Computed values

## RhThSi3 (#107), (101) surface plane, outermost layer Th, subsurface Si and, on the other side, outermost layer Si, subsurface Si and Rh
r2SCAN meta-GGA results
average surface energy: 1.60 J/m^2
mean tensile surface stress τ (in-plane average): 1.1 N/m

## α-quartz silica (#154), vacancy-As pair (VO–AsSi)
HSE06 hybrid DFT results
remark: the host may rearrange around As_Si–v_O(+1)
binding energy E_b for E_F at midgap (energy released on pairing): 2.75 eV

## Ir2Zn2B (Cmcm), (001) surface, ending in Ir2ZnB over Zn and, on the other side, ending in Zn over IrZnB
r2SCAN meta-GGA results
average surface energy: 1.88 J/m^2
mean tensile surface stress τ (in-plane average): -0.7 N/m

## WCu2O5 (#12), (100) surface plane, outermost layer 2 O, subsurface Cu, from the bulk band edges
HSE06 hybrid DFT results
E_vac − E_CBM: 3.89 eV

## alpha-AlF3 (R-3c), F vacancy
r2SCAN with HSE06 band edges results
unpaired-spin count for q = +1: 0.00
unpaired-spin count for q = 0: 1
unpaired-spin count for q = -1: 0.00

## triclinic samarium borate, Ge substitutional on B (GeB), 2i site at (0.02, 0.79, 0.24), under the growth conditions most favorable for the defect
r2SCAN with HSE06 band edges results
remark: further charges may be stable
formation energy with the Fermi level at midgap: 1.21 eV

## IrSr2Ba (#63)
r2SCAN+rVV10 results
theoretical E_g (monolayer): 0.00 eV

## Cd2HgMgSe4 (#121), Mg-site vacancy (VMg), growth conditions most conducive to defect formation
r2SCAN+rVV10 with HSE06 band edges results
remark: further charges may be stable
formation energy in the +4 charge state with the Fermi level at the valence band maximum: 1.21 eV
formation energy in the +2 charge state with the Fermi level at the valence band maximum: 0.81 eV
formation energy in the 0 charge state with the Fermi level at the valence band maximum: 1.68 eV
formation energy in the -2 charge state with the Fermi level at the valence band maximum: 3.36 eV